Calculated properties

Compound & Space group & System & Functional & Near-Fermi-level density of states (DOS, window half-width ≈ 0.4 eV) [states/eV per atom] \\
\hline
Pt$_{6}$Pd$_{4}$Si$_{5}$ & No. 5 & Co$_{\mathrm{Pt}}$ (site 5 of 6), substitution level 1/12 & r2SCAN+rVV10 & 0.339 \\
In$_{4}$SbTe$_{3}$ & No. 139 & Br$_{\mathrm{Te}}$ (site 2 of 2), substitution level 1/12 & GGA-PBEsol & 0.358 \\